First-principles data

rock-salt ZnO (space group Fm-3m) by r²SCAN+D4 => static dielectric constant 23.4 [experiment: ZnO (P63mc): static permittivity 8.8 (longitudinal-mode transducer)]
orthorhombic Al3Cu2Pt (space group Cmmm) by DFT (PBEsol) (remark: without LO-TO splitting) => highest optical phonon frequency at Γ 344 1/cm
monoclinic S4VW2 (space group C2/m) by DFT (PBEsol) => net magnetic moment μ 0.04 μB per atom
CdZnSeTe (space group R3m), +1.6% biaxial strain in the (10-10) plane, other dimensions held by DD-RSH-CAM => calculated direct gap Eg,dir 1.545 eV
KPSSe2 (space group Immm) by r2SCAN meta-GGA (remark: without LO-TO splitting) => highest optical phonon frequency at Γ 520 1/cm
monoclinic Cd2Hg2Se5Zn (space group Cm) by r2SCAN meta-GGA => atomic volume 27.8 Å^3/atom
rhombohedral Ag3NbS3Se (space group R3m) by PET-OMat-S (machine-learned potential) => wavenumber of the lowest-lying optical phonon at the Brillouin zone centre (negative if imaginary) 45.63 1/cm, directionally averaged lattice thermal conductivity κL at 300 K 2.097 W/(m·K), lattice thermal conductivity perpendicular to the c axis at 300 K 2.002 W/(m·K), κL along the c axis at 300 K 2.287 W/(m·K), lattice thermal conductivity (κxx + κyy + κzz)/3 at 300 K with one isotope per element 2.104 W/(m·K)
rhombohedral AlAs4Ga4Sb (space group R3m) by r2SCAN meta-GGA => atomic volume 24.0 Å^3/atom
tetragonal CuInPt2 (space group I4/mmm) by PET-OMat-S (machine-learned potential) => atomic volume 15.8 Å^3/atom
rhombohedral GeS3Sb (space group R3m) by rVV10 => elastic constant C33 43.57 GPa, elastic constant C44 5.24 GPa, νH 0.397
rhombohedral Mg6SeTe5 (space group R3) by HSE06 hybrid DFT (remark: without LO-TO splitting) => highest optical phonon frequency at Γ 278 1/cm
tetragonal CdHgSe4Zn2 (space group P-42m), shear strain of +3% between the [110] and [001] directions by DFT (PBEsol) => wavenumber of the lowest-lying optical phonon at the Brillouin zone centre (negative if imaginary) 30.45 1/cm
Ag2SbAlSe4 (space group I-4) by PET-OMat-S (machine-learned potential) => elastic constant C11 50.65 GPa, elastic constant C12 40.73 GPa, elastic constant C13 40.26 GPa, elastic constant C33 56.82 GPa, elastic constant C44 -16.35 GPa
tetragonal In3NP2 (space group I-4m2) by r2SCAN meta-GGA (remark: without LO-TO splitting) => highest optical phonon frequency at Γ 426 1/cm
cubic CaMg3Se4 (space group Pm-3m) by DFT-LDA => ΔHf -1.51 eV atom⁻¹
orthorhombic AlCuTi (space group Immm), lattice fixed to that of TiAuAl by HSE06 hybrid DFT => calculated E_gap 0.00 eV
rhombohedral ordered InP0.2Sb0.8 (space group R3m), +3% (0001) biaxial strain by BLYP => density of states within about 0.2 eV of the Fermi energy 0.102 states/eV per atom, total energy per atom referenced to zero strain 13.59 meV atom⁻¹, mean in-plane normal stress in the tension-positive convention 1.826 GPa
Mg2CdZnO4 (space group R3m) by r2SCAN meta-GGA => wavenumber of the lowest-lying optical phonon at the Brillouin zone centre (negative if imaginary) 99.23 1/cm, mean electronic dielectric constant ε∞ 4.059, static refractive index n(0) averaged over directions 2.015, birefringence Δn (ne − no) -0.011
tetragonal KLiNaSe4V (space group I-4) by r2SCAN meta-GGA => atomic volume 27.5 Å^3/atom
monoclinic AgMgO6S2 (space group C2/m) by DFT-LDA => density of states within about 0.4 eV of the Fermi energy 0.252 states/eV per atom
rhombohedral Cd2Sn2Te5Zn (space group R3m) by DFT (PBEsol) => CBM effective mass 0.58 m₀
tetragonal AuNiPt8 (space group P4/m) by MS-B86bl => density of states within about 0.4 eV of the Fermi energy 1.121 states/eV per atom, electron spin polarization in an energy window around EF -7.76 %, largest local magnetic moment (spin contribution) 1.124 Bohr magnetons
orthorhombic AgCa2Mg (space group Cmmm) by DFT (PBEsol) => density of states within about 0.4 eV of the Fermi energy 0.760 states/eV per atom, highest phonon frequency at q = 0 for the cell used in the calculation 195.3 1/cm
monoclinic GeMg2O6Si (space group C2/m) by revPBE0 => speed of sound (shear waves, polycrystal) 4.417 km/s, ΘD (elastic) 714.0 K